Simulation summary

- orthorhombic SrCuO₂, Nb replacing Cu (Nb_Cu), 1 in 8: AM05 (remark: doubtful: it includes the strain energy of another functional's geometry) energy of substitution -3.88 eV
- pyrite-type IrO₂, Se replacing O (Se_O), 1 in 16: vdW-DF-cx (remark: doubtful: it includes the strain energy of another functional's geometry) energy of substitution 3.60 eV
- tetragonal SrTiO₃ (I4/mcm), Te replacing Ti (Te_Ti), 1 in 8: DFT (LDA) (remark: doubtful: it includes the strain energy of another functional's geometry) energy of substitution 8.14 eV
- MgNiP (P6₃/mmc), B replacing P (B_P), 1 in 8: PET-OMat-S (machine-learned potential) energy of substitution 2.04 eV
- A15 W, substitutional Sc (Sc_W) (12-fold site), 1 in 32: PET-OMat-S (machine-learned potential) energy of substitution 1.03 eV
- Zr₂S₃ (R-3), Sc replacing Zr (Sc_Zr) (site 2 of 3), 1 in 16: OFR2 (remark: doubtful: it includes the strain energy of another functional's geometry) energy of substitution -0.72 eV
- Sn₂Ge₄SeTe₅ (P3m1), Ag replacing Sn (Ag_Sn) (3-fold site), 1 in 6: DFT-PBEsol energy of substitution 0.64 eV
- La₄Rh (I4₁/amd), Sr replacing La (Sr_La), 1 in 24: DFT-PBEsol energy of substitution 0.39 eV
- FeGa₅ (I4/mcm), Al replacing Fe (Al_Fe), 1 in 8: DFT (r2SCAN) energy of substitution 0.84 eV
- Ga₆AlP₂As₅ (Cm), Sb replacing P (Sb_P) (next to 1 Al and 3 Ga), 1 in 6: DFT (LDA) (remark: doubtful: it includes the strain energy of another functional's geometry) energy of substitution 0.78 eV
- Ga₄NP₂Sb (Pmm2), Te replacing Sb (Te_Sb), 1 in 4: DFT (r2SCAN) energy of substitution -0.29 eV
- CaLa₂Cu₃ (P4/mmm), Hf replacing La (Hf_La), 1 in 8: MACE-MPA-0 (machine-learned potential) energy of substitution 0.33 eV
- chalcopyrite CuAlS₂ (I-42d), Sb replacing Cu (Sb_Cu), 1 in 10: hybrid DFT (HSE06) (remark: doubtful: it includes the strain energy of another functional's geometry) energy of substitution 3.58 eV
- Ba₃MgAg₂ (P4/mmm), Au replacing Ag (Au_Ag), 1 in 8: r2SCAN+SOC energy of substitution -1.05 eV
- Chevrel-phase Mo₃Te₄, Cl replacing Te (Cl_Te) (3-fold site), 1 in 16: MS-PBEl (remark: doubtful: it includes the strain energy of another functional's geometry) energy of substitution -0.71 eV
- CsLa₂CuSe₄ (Cmcm), P replacing Se (P_Se) (next to 1 Cu), 1 in 16: r2SCAN+D3(BJ)-ATM (remark: doubtful: it includes the strain energy of another functional's geometry) energy of substitution 2.50 eV